Relaxed structures from a DFT study of Al(acac)I2 adsorbed on Al/Cu-terminated θ-CuAl2(101)

They can include metastable forms and reference structures, such as a clean host or a free molecule. Learned potentials proposed many of the starting structures, and made any amorphous part.

A slab (Al65C5Cu32H7I2O2), relaxed in rev-vdW-DF2 with the first 40 atoms held:
113
Lattice="14.366 0 0 -5.9777 13.0633 0 0 0 25" pbc="T T F"
Al 4.841 0.175 6
Al 9.481 1.808 6
Al -0.245 3.441 6
Al 4.395 5.074 6
Al 9.035 6.707 6
Al -0.691 8.339 6
Al 3.949 9.972 6
Al 8.589 11.605 6
Cu 0.677 1.055 6.348
Cu 5.317 2.688 6.348
Cu 9.958 4.321 6.348
Cu 0.232 5.954 6.348
Cu 4.872 7.587 6.348
Cu 9.512 9.22 6.348
Cu -0.214 10.852 6.348
Cu 4.426 12.485 6.348
Al 12.49 0.901 6.696
Al 2.764 2.534 6.696
Al 7.404 4.167 6.696
Al -2.322 5.8 6.696
Al 2.318 7.433 6.696
Al 6.958 9.066 6.696
Al -2.768 10.699 6.696
Al 1.872 12.332 6.696
Al 7.045 1.556 7.896
Al 11.685 3.189 7.896
Al 1.959 4.822 7.896
Al 6.599 6.455 7.896
Al -3.127 8.088 7.896
Al 1.513 9.721 7.896
Al 6.153 11.353 7.896
Al -3.573 12.986 7.896
Cu 4.492 1.402 8.244
Cu 9.132 3.035 8.244
Cu -0.594 4.668 8.244
Cu 4.046 6.301 8.244
Cu 8.686 7.934 8.244
Cu -1.04 9.567 8.244
Cu 3.6 11.2 8.244
Cu 8.24 12.833 8.244
Al 10.036 0.656 8.572
Al 0.308 2.272 8.607
Al 4.913 3.917 8.579
Al 9.555 5.538 8.575
Al -0.137 7.181 8.603
Al 4.532 8.823 8.562
Al 9.149 10.435 8.623
Al -0.577 12.067 8.596
Al -2.359 5.729 9.689
Al 2.319 7.443 9.715
Al 1.868 12.301 9.748
Al 12.467 0.839 9.766
Al 2.738 2.489 9.799
Al 7.367 4.111 9.751
Al 6.936 9.016 9.774
Al -2.764 10.649 9.758
Cu 3.611 0.109 10.113
Cu 8.264 1.724 10.144
Cu 7.805 6.622 10.142
Cu -1.468 3.361 10.153
Cu 3.131 5.023 10.193
Cu -1.864 8.248 10.232
Cu 2.764 9.934 10.15
Cu 7.389 11.52 10.153
Al 5.717 1.519 10.493
Al 10.351 3.115 10.505
Al 5.251 6.434 10.523
Al 9.877 8.069 10.516
Al 0.21 9.667 10.497
Al 4.85 11.342 10.51
Al -4.903 12.954 10.459
Al 0.524 4.876 10.59
Al 0.21 2.187 11.617
Al 4.894 3.845 11.568
Al 9.439 5.408 11.636
Al 4.502 8.785 11.628
Al -0.717 12.042 11.589
Al 9.922 0.554 11.7
Al 9.083 10.39 11.718
Cu -2.868 6.765 11.895
Cu 7.412 0.334 12.011
Cu 12.046 1.954 12.037
Cu 6.953 5.236 12.035
Cu 2.043 8.58 11.991
Cu -3.23 11.786 11.98
Cu 2.326 3.552 12.057
Al -0.353 7.298 12.067
Cu 6.574 10.154 12.057
Al 2.226 6.225 12.241
Al 12.007 4.443 12.348
Al 2.686 1.138 12.372
Al 7.4 2.842 12.354
Al 6.975 7.747 12.355
Al -2.687 9.435 12.351
Al 6.51 12.646 12.364
Al 1.621 11.023 12.529
O -0.523 8.166 13.772
Al 1.181 8.696 14.211
C -1.733 8.923 14.16
O 0.876 10.521 14.222
I 2.534 4.801 14.442
H -2.838 7.095 14.567
C -1.429 10.231 14.794
C -0.31 10.985 14.817
H 0.219 13.061 14.799
C -2.58 8.04 15.069
H -3.52 8.55 15.334
H -2.292 10.668 15.306
C -0.152 12.297 15.504
H -1.105 12.638 15.927
H -2.034 7.805 15.999
H 0.594 12.214 16.312
I 1.896 8.146 16.561

A slab (Al65C5Cu32H7I2O2), relaxed in rev-vdW-DF2 with the first 40 atoms held:
113
Lattice="14.366 0 0 -5.9777 13.0633 0 0 0 25" pbc="T T F"
Al 4.841 0.175 6
Al 9.481 1.808 6
Al -0.245 3.441 6
Al 4.395 5.074 6
Al 9.035 6.707 6
Al -0.691 8.339 6
Al 3.949 9.972 6
Al 8.589 11.605 6
Cu 0.677 1.055 6.348
Cu 5.317 2.688 6.348
Cu 9.958 4.321 6.348
Cu 0.232 5.954 6.348
Cu 4.872 7.587 6.348
Cu 9.512 9.22 6.348
Cu -0.214 10.852 6.348
Cu 4.426 12.485 6.348
Al 12.49 0.901 6.696
Al 2.764 2.534 6.696
Al 7.404 4.167 6.696
Al -2.322 5.8 6.696
Al 2.318 7.433 6.696
Al 6.958 9.066 6.696
Al -2.768 10.699 6.696
Al 1.872 12.332 6.696
Al 7.045 1.556 7.896
Al 11.685 3.189 7.896
Al 1.959 4.822 7.896
Al 6.599 6.455 7.896
Al -3.127 8.088 7.896
Al 1.513 9.721 7.896
Al 6.153 11.353 7.896
Al -3.573 12.986 7.896
Cu 4.492 1.402 8.244
Cu 9.132 3.035 8.244
Cu -0.594 4.668 8.244
Cu 4.046 6.301 8.244
Cu 8.686 7.934 8.244
Cu -1.04 9.567 8.244
Cu 3.6 11.2 8.244
Cu 8.24 12.833 8.244
Al 10.02 0.646 8.583
Al 0.321 2.268 8.587
Al 4.957 3.917 8.585
Al 9.613 5.55 8.605
Al -0.15 7.188 8.586
Al 4.475 8.8 8.591
Al 9.147 10.441 8.592
Al -0.564 12.089 8.578
Al 12.459 0.85 9.736
Al 7.391 4.127 9.745
Al 6.907 9.016 9.711
Al -2.769 10.672 9.723
Al 2.756 2.489 9.762
Al -2.331 5.764 9.823
Al 2.291 7.386 9.757
Al 1.855 12.278 9.771
Cu 3.646 0.1 10.143
Cu -1.439 3.34 10.119
Cu 3.202 4.997 10.14
Cu 7.372 11.536 10.142
Cu 8.271 1.726 10.151
Cu 7.85 6.66 10.204
Cu -1.898 8.294 10.235
Cu 2.744 9.891 10.155
Al 5.719 1.528 10.524
Al 10.385 3.102 10.49
Al 0.653 4.77 10.511
Al 5.294 6.471 10.54
Al 9.963 8.018 10.489
Al 0.198 9.716 10.523
Al 4.819 11.308 10.508
Al -4.891 12.981 10.495
Al 9.552 5.41 11.611
Al -0.126 7.113 11.575
Al 9.057 10.409 11.561
Al 9.962 0.56 11.653
Al 0.248 2.219 11.671
Al 4.895 3.872 11.653
Al 4.486 8.732 11.702
Al -0.665 12.012 11.698
Cu 7.429 0.352 12.045
Cu 12.089 1.94 12.027
Cu 2.367 3.617 12.034
Cu 7.003 5.273 12.004
Cu 1.938 8.518 12.047
Cu 6.533 10.116 11.983
Cu -3.183 11.776 11.993
Cu -2.661 6.859 12.144
Al 2.799 1.228 12.343
Al 7.413 2.869 12.335
Al 12.093 4.408 12.295
Al 2.397 6.131 12.343
Al 6.512 12.632 12.318
Al -2.919 9.399 12.444
Al 1.884 11.025 12.355
Al 7.493 7.931 12.481
C -2.972 7.412 14.113
O 8.411 7.904 14.19
O -3.411 8.861 14.162
H 7.118 5.584 14.647
C 10.328 6.505 14.572
C 8.982 6.658 14.608
H -0.914 7.961 14.56
I 8.684 11.58 14.902
H 10.696 5.553 14.966
H -1.332 6.28 14.954
C -1.71 7.313 14.957
Al 9.433 9.157 15.105
C 8.011 5.75 15.275
H 8.469 4.775 15.487
H -1.912 7.611 16.001
H 7.671 6.2 16.223
I 9.596 8.638 17.558

A slab (Al65C5Cu32H7I2O2), relaxed in rev-vdW-DF2 with the first 40 atoms held:
113
Lattice="14.366 0 0 -5.9777 13.0633 0 0 0 25" pbc="T T F"
Al 4.841 0.175 6
Al 9.481 1.808 6
Al -0.245 3.441 6
Al 4.395 5.074 6
Al 9.035 6.707 6
Al -0.691 8.339 6
Al 3.949 9.972 6
Al 8.589 11.605 6
Cu 0.677 1.055 6.348
Cu 5.317 2.688 6.348
Cu 9.958 4.321 6.348
Cu 0.232 5.954 6.348
Cu 4.872 7.587 6.348
Cu 9.512 9.22 6.348
Cu -0.214 10.852 6.348
Cu 4.426 12.485 6.348
Al 12.49 0.901 6.696
Al 2.764 2.534 6.696
Al 7.404 4.167 6.696
Al -2.322 5.8 6.696
Al 2.318 7.433 6.696
Al 6.958 9.066 6.696
Al -2.768 10.699 6.696
Al 1.872 12.332 6.696
Al 7.045 1.556 7.896
Al 11.685 3.189 7.896
Al 1.959 4.822 7.896
Al 6.599 6.455 7.896
Al -3.127 8.088 7.896
Al 1.513 9.721 7.896
Al 6.153 11.353 7.896
Al -3.573 12.986 7.896
Cu 4.492 1.402 8.244
Cu 9.132 3.035 8.244
Cu -0.594 4.668 8.244
Cu 4.046 6.301 8.244
Cu 8.686 7.934 8.244
Cu -1.04 9.567 8.244
Cu 3.6 11.2 8.244
Cu 8.24 12.833 8.244
Al 10.038 0.657 8.576
Al 0.304 2.278 8.587
Al 5 3.903 8.634
Al 9.593 5.557 8.568
Al -0.151 7.174 8.582
Al 4.495 8.81 8.581
Al 9.142 10.449 8.585
Al -0.593 12.066 8.587
Al -2.341 5.761 9.749
Al 2.293 7.373 9.74
Al 6.926 9.036 9.736
Al 1.847 12.297 9.745
Al 12.472 0.862 9.759
Al 2.735 2.481 9.764
Al 7.446 4.131 9.848
Al -2.803 10.643 9.774
Cu 3.602 0.094 10.138
Cu -1.458 3.366 10.143
Cu 3.192 4.986 10.138
Cu -1.903 8.269 10.15
Cu 7.382 11.538 10.149
Cu 8.28 1.744 10.161
Cu 7.835 6.639 10.185
Cu 2.746 9.906 10.165
Al 5.706 1.482 10.446
Al 10.357 3.176 10.525
Al 0.632 4.779 10.498
Al 5.275 6.428 10.529
Al 9.916 8.091 10.511
Al 0.185 9.663 10.491
Al 4.831 11.359 10.505
Al -4.909 12.962 10.51
Al 4.855 3.824 11.615
Al 9.605 5.523 11.565
Al -0.209 7.098 11.624
Al 4.439 8.762 11.642
Al -0.677 12.003 11.556
Al 9.973 0.605 11.653
Al 0.22 2.216 11.66
Al 9.06 10.392 11.662
Cu 7.443 0.329 11.991
Cu 12.067 1.999 12.039
Cu 2.328 3.607 12.031
Cu -2.718 6.903 12.046
Cu 1.904 8.478 11.987
Cu 6.522 10.19 12.033
Cu -3.193 11.787 12.048
Cu 6.959 5.276 12.085
Al 12.079 4.509 12.342
Al 2.306 6.096 12.335
Al 6.975 7.832 12.304
Al 2.74 1.216 12.356
Al 7.248 2.718 12.351
Al -2.787 9.395 12.369
Al 1.765 10.964 12.371
Al 6.516 12.679 12.358
Al 7.462 0.085 14.321
I 8.171 4.332 14.344
H 1.223 8.598 14.445
O 1.498 11.227 14.392
O 5.867 0.238 15.18
C 0.77 10.503 15.258
C 1.216 9.107 15.438
H -2.803 12.95 15.404
C -0.804 12.365 15.747
H 2.26 9.084 15.787
I 9.344 0.667 15.926
C -0.362 11.029 15.859
H 0.575 8.549 16.129
C -2.136 12.778 16.271
H -0.96 10.352 16.468
H 3.924 0.673 16.803
H -2.589 12.017 16.914

A slab (Al65C5Cu32H7I2O2), relaxed in rev-vdW-DF2 with the first 40 atoms held:
113
Lattice="14.366 0 0 -5.9777 13.0633 0 0 0 25" pbc="T T F"
Al 4.841 0.175 6
Al 9.481 1.808 6
Al -0.245 3.441 6
Al 4.395 5.074 6
Al 9.035 6.707 6
Al -0.691 8.339 6
Al 3.949 9.972 6
Al 8.589 11.605 6
Cu 0.677 1.055 6.348
Cu 5.317 2.688 6.348
Cu 9.958 4.321 6.348
Cu 0.232 5.954 6.348
Cu 4.872 7.587 6.348
Cu 9.512 9.22 6.348
Cu -0.214 10.852 6.348
Cu 4.426 12.485 6.348
Al 12.49 0.901 6.696
Al 2.764 2.534 6.696
Al 7.404 4.167 6.696
Al -2.322 5.8 6.696
Al 2.318 7.433 6.696
Al 6.958 9.066 6.696
Al -2.768 10.699 6.696
Al 1.872 12.332 6.696
Al 7.045 1.556 7.896
Al 11.685 3.189 7.896
Al 1.959 4.822 7.896
Al 6.599 6.455 7.896
Al -3.127 8.088 7.896
Al 1.513 9.721 7.896
Al 6.153 11.353 7.896
Al -3.573 12.986 7.896
Cu 4.492 1.402 8.244
Cu 9.132 3.035 8.244
Cu -0.594 4.668 8.244
Cu 4.046 6.301 8.244
Cu 8.686 7.934 8.244
Cu -1.04 9.567 8.244
Cu 3.6 11.2 8.244
Cu 8.24 12.833 8.244
Al 10.033 0.658 8.594
Al 0.332 2.283 8.578
Al 4.937 3.904 8.595
Al 9.601 5.557 8.58
Al -0.149 7.177 8.574
Al 4.476 8.816 8.586
Al 9.123 10.454 8.599
Al -0.594 12.062 8.602
Al 12.481 0.893 9.715
Al 7.387 4.158 9.684
Al 2.289 7.369 9.736
Al 6.933 9 9.716
Al 1.842 12.293 9.746
Al 2.741 2.474 9.774
Al -2.34 5.756 9.767
Al -2.798 10.643 9.762
Cu -1.435 3.386 10.118
Cu 3.187 4.983 10.145
Cu 7.834 6.631 10.149
Cu -1.906 8.257 10.148
Cu 3.629 0.091 10.152
Cu 8.3 1.711 10.197
Cu 2.735 9.924 10.192
Cu 7.346 11.563 10.197
Al 5.715 1.533 10.492
Al 10.367 3.161 10.509
Al 0.639 4.788 10.511
Al 5.285 6.391 10.492
Al 9.903 8.063 10.519
Al 0.191 9.671 10.507
Al -4.898 12.968 10.512
Al 4.716 11.469 10.567
Al 4.445 8.718 11.561
Al -0.649 11.956 11.61
Al 0.234 2.219 11.665
Al 4.896 3.848 11.656
Al 9.511 5.478 11.665
Al -0.23 7.097 11.661
Al 9.07 10.39 11.656
Cu 12.098 2.026 11.946
Cu 6.536 10.093 11.94
Cu 7.361 0.329 12.018
Cu 2.356 3.605 12.041
Cu 6.977 5.274 12.027
Cu -2.752 6.879 12.042
Cu 1.886 8.471 11.976
Cu -3.187 11.775 12.039
Al 9.917 0.695 12.105
Al 7.569 2.972 12.223
Al 2.307 6.1 12.342
Al 6.955 7.745 12.348
Al 6.414 12.677 12.326
Al 2.754 1.21 12.36
Al 12.061 4.492 12.357
Al -2.765 9.384 12.353
Al 1.968 11.013 12.412
O 10.112 0.324 14.016
O 2.662 11.143 14.22
C 5.38 12.563 14.189
H 3.073 8.515 14.514
C 3.883 10.5 14.614
C 5.053 11.176 14.589
I 6.639 1.228 14.703
H 12.486 1.227 14.851
H 5.913 10.616 14.971
Al 2.755 12.793 15.016
C 12.253 0.21 15.201
C 3.666 9.149 15.195
H 7.225 12.725 15.314
H 4.623 8.651 15.399
H 3.097 9.235 16.137
H 11.773 0.276 16.192
I 3.013 12.601 17.502

A slab (Al65C5Cu32H7I2O2), relaxed in rev-vdW-DF2 with the first 40 atoms held:
113
Lattice="14.366 0 0 -5.9777 13.0633 0 0 0 25" pbc="T T F"
Al 4.841 0.175 6
Al 9.481 1.808 6
Al -0.245 3.441 6
Al 4.395 5.074 6
Al 9.035 6.707 6
Al -0.691 8.339 6
Al 3.949 9.972 6
Al 8.589 11.605 6
Cu 0.677 1.055 6.348
Cu 5.317 2.688 6.348
Cu 9.958 4.321 6.348
Cu 0.232 5.954 6.348
Cu 4.872 7.587 6.348
Cu 9.512 9.22 6.348
Cu -0.214 10.852 6.348
Cu 4.426 12.485 6.348
Al 12.49 0.901 6.696
Al 2.764 2.534 6.696
Al 7.404 4.167 6.696
Al -2.322 5.8 6.696
Al 2.318 7.433 6.696
Al 6.958 9.066 6.696
Al -2.768 10.699 6.696
Al 1.872 12.332 6.696
Al 7.045 1.556 7.896
Al 11.685 3.189 7.896
Al 1.959 4.822 7.896
Al 6.599 6.455 7.896
Al -3.127 8.088 7.896
Al 1.513 9.721 7.896
Al 6.153 11.353 7.896
Al -3.573 12.986 7.896
Cu 4.492 1.402 8.244
Cu 9.132 3.035 8.244
Cu -0.594 4.668 8.244
Cu 4.046 6.301 8.244
Cu 8.686 7.934 8.244
Cu -1.04 9.567 8.244
Cu 3.6 11.2 8.244
Cu 8.24 12.833 8.244
Al 10.028 0.646 8.594
Al 0.318 2.284 8.591
Al 4.933 3.908 8.584
Al 9.555 5.528 8.584
Al -0.15 7.187 8.579
Al 4.535 8.814 8.576
Al 9.131 10.444 8.622
Al -0.578 12.072 8.595
Al 12.475 0.898 9.696
Al -2.349 5.744 9.687
Al 2.296 7.38 9.741
Al -2.775 10.671 9.745
Al 2.739 2.499 9.772
Al 7.376 4.093 9.768
Al 6.944 9.008 9.809
Al 1.857 12.281 9.756
Cu 3.616 0.124 10.126
Cu -1.451 3.383 10.14
Cu 3.152 4.995 10.146
Cu 7.809 6.608 10.132
Cu 2.76 9.914 10.143
Cu 8.262 1.709 10.151
Cu -1.875 8.267 10.231
Cu 7.383 11.547 10.209
Al 5.719 1.518 10.503
Al 10.351 3.141 10.483
Al 5.28 6.379 10.489
Al 9.878 8.063 10.518
Al 0.207 9.664 10.502
Al 4.853 11.327 10.514
Al -4.919 13.012 10.501
Al 0.523 4.925 10.592
Al 9.434 5.416 11.647
Al 4.511 8.733 11.56
Al 9.155 10.406 11.632
Al -0.701 12.03 11.61
Al 9.941 0.57 11.686
Al 0.194 2.246 11.687
Al 4.832 3.82 11.664
Cu -2.87 6.773 11.888
Cu 7.428 0.291 12.028
Cu 12.03 2.02 11.998
Cu 2.29 3.645 12.035
Cu 6.945 5.185 12.039
Al -0.345 7.264 12.027
Cu 2.051 8.515 11.961
Cu -3.21 11.847 11.996
Cu 6.599 10.088 12.096
Al 12.031 4.468 12.349
Al 2.26 6.128 12.334
Al -2.618 9.493 12.343
Al 6.571 12.771 12.273
Al 2.735 1.257 12.359
Al 7.377 2.8 12.365
Al 6.949 7.655 12.361
Al 1.637 10.963 12.564
O -0.528 8.1 13.753
C -1.714 8.894 14.147
Al 1.193 8.563 14.171
O 0.95 10.392 14.277
H -2.9 7.098 14.478
I 6.556 11.368 14.516
C -1.367 10.162 14.838
C -0.221 10.87 14.898
H 0.359 12.931 14.934
C -2.612 8.017 15.013
H -3.535 8.557 15.276
H -2.217 10.609 15.362
C -0.018 12.154 15.623
H -2.094 7.729 15.944
H -0.956 12.506 16.07
I 2.026 7.639 16.349
H 0.737 12.031 16.416
